DFT results

## Bi4SiSe7 [P-3m1], electrons in the conduction band
HSE06+SOC results
Seebeck coefficient α for a doping density of 1e+18/cm³ at 600 K: -171 μV/K
Seebeck coefficient α for a doping density of 1e+19/cm³ at 600 K: -180 μV/K
Seebeck coefficient α for a doping density of 1e+20/cm³ at 600 K: -81 μV/K

## C10H16Ag2I4N4 [P-1], electrons in the conduction band
HSE06+SOC results
Seebeck coefficient α for a doping density of 1e+18/cm³ at 600 K: -672 μV/K
Seebeck coefficient α for a doping density of 1e+19/cm³ at 600 K: -474 μV/K
Seebeck coefficient α for a doping density of 1e+20/cm³ at 600 K: -278 μV/K
Seebeck coefficient α for a doping density of 1e+21/cm³ at 600 K: -91 μV/K

## Nd2HgO4 [C2/m], electrons in the conduction band
r²SCAN+SOC results
Seebeck coefficient α for a doping density of 1e+18/cm³ at 600 K: -620 μV/K
Seebeck coefficient α for a doping density of 1e+19/cm³ at 600 K: -422 μV/K
Seebeck coefficient α for a doping density of 1e+20/cm³ at 600 K: -229 μV/K
Seebeck coefficient α for a doping density of 1e+21/cm³ at 600 K: -60 μV/K

## Ag2Al2Se3S [C2], p-type carriers
r²SCAN+SOC results
Seebeck coefficient α for a doping density of 1e+18/cm³ at 600 K: 754 μV/K
Seebeck coefficient α for a doping density of 1e+19/cm³ at 600 K: 556 μV/K
Seebeck coefficient α for a doping density of 1e+20/cm³ at 600 K: 360 μV/K
Seebeck coefficient α for a doping density of 1e+21/cm³ at 600 K: 172 μV/K